Calculated properties

When Hf5Zr4N10 (P63/mmc) is calculated with r²SCAN, the density is 10.20 g/cm³, the cohesive energy is 7.19 eV/atom and the states at Fermi level is 0.202 per eV per atom. We ran r²SCAN on the AlHf₃N₂ (101̄2) surface (P6₃/mmc) and found that its work function is 3.5 eV. We ran r²SCAN on Er at infinite dilution in C₈ErMo₁₅ (P1) and found that its heat of solution of the dopant is -0.03 eV, its heat of solution of the dopant at saturation is 1.19 eV and its change of volume by one atom of the dopant is 7.5 Å³. We ran r²SCAN on Co₂FeSi₃ (P2₁2₁2₁) and found that its largest atomic moment is 0.81 μB, its magnetisation is 0.00 T, its size of the spin polarisation at Fermi level is 0.00 % and its lead of parallel spins over the best other order is -12 meV per magnetic atom.